1. a-InGaZnO4 (cooling rate 3 K/ps), Zn atom (bonded to 4 O at 1.94 to 2.05 Å), defect-free, quenched sample 8: r²SCAN with semicore states (remark: such values missed their lab check; a learned potential made the glass) C_Q(⁶⁷Zn) 19.9 MHz